## single CO on free-standing 1L 1H-MoS₂ (one molecule) with a one-ring hole of three Mo and three S columns, chemisorbed
r²SCAN+rVV10 results
remark: one such state, which may not be the lowest
largest displacement of an atom of the sheet: 0.09 Å
net spin moment: 2 μB